crystal  symmetry  case  method  result
AlGaCa₂O₅  Ima2  -  r2SCAN meta-GGA  net magnetization 0.0 μB per atom
Bi₃Pb  R3̄m  -  r2SCAN+D4  net magnetization 0.0 μB per atom
InTl₃Te₄  I4̄2m  temperature: 600, bands: hse06, carriers: electrons, doping: 19  strained cells' stresses (r2SCAN+rVV10)  longitudinal (P-wave) modulus fed into AMSET 47 GPa
Cu2Pt2O3  I41/amd  -  r2SCAN+U  E_form -0.5 eV/atom
Ca3Bi2Te6  R-3m  -  HSE06 hybrid DFT  theoretical band-gap energy 1.4 eV
Sn₃CuPt₃Hf₃MgSb  R3m  temperature: 300  Boltzmann equation in PET-MAD, on a structure that the potential relaxed and DFT didn't  mean LTC at 300 K (phonon Boltzmann equation, machine-learned force field) 6.07 W/m·K; lattice thermal conductivity along the most conductive direction at 300 K from the Boltzmann transport equation with a machine-learned potential 7.09 W/m·K; lowest directional lattice thermal conductivity at 300 K from the Boltzmann transport equation with a machine-learning interatomic potential 4.03 W/m·K; κ_ph anisotropy ratio (max/min, 300 K, MLFF + BTE) 1.76; directionally averaged lattice thermal conductivity κ_L of the isotopically pure crystal at 300 K from the phonon BTE with an ML potential 6.12 W/m·K; avg. phonon linewidth/frequency (300 K, BTE, ML potential) 0.75 %
In₄TeSe₂  Pnnm  -  r2SCAN+rVV10  E_form -0.5 eV/atom
InNa₅Se₄  Pbca  -  r2SCAN+rVV10  compression modulus 26 GPa